DFT results

| compound | system | functional | remark | result |
|---|---|---|---|---|
| isolated slab with 4 metal-atom layers built from bulk P21/c Hf0.5Zr0.5O2 in the (-111) orientation | bare, with alternating planes of hafnium and zirconium | PBEsol in Quantum ESPRESSO on r2SCAN+rVV10 geometries | not checked against measurements | surface formation energy (mean of both faces) 1.1 J m⁻² |
| free-standing (010) slab of polar orthorhombic (Pca21) ZrO2 with 6 cation layers | polar axis: c, adsorbate: O as peroxide, atoms added per face per cell: 2, cell area: 27 Å² | one-shot HSE06 on r2SCAN+rVV10 orbitals and geometries | not checked against measurements | surface formation energy (mean of both faces, relative to the crystal and free O2 at 0 K) 2.1 J m⁻²; energy with respect to the bulk monoclinic (P21/c) phase and isolated O2 at 0 K 639.2 meV per cation; bulk energy difference ΔE, parent phase minus monoclinic (P21/c) phase 62.4 meV per cation; ΔE_rxn for bare film + O2 → surface peroxide, per O added (negative if exothermic) 0.268 eV; ionisation energy change ΔIE from the bare film (bulk band-edge reference, two-face average) 1.66 eV |
| a free-standing (111) film of 5 cation layers cut from cubic (Fm-3m) HfO2 | at +1.5% biaxial strain, bare, held to its symmetry | LDA on r2SCAN+rVV10 geometries | not checked against measurements; keeps its phase only while its symmetry is held | surface formation energy (mean of both faces, relative to the equally strained crystal) 1.4 J m⁻²; excess energy over the strain-free bulk monoclinic polymorph (P21/c) 598.7 meV per cation; magnitude of the vacuum-level step across the film 0.00 eV |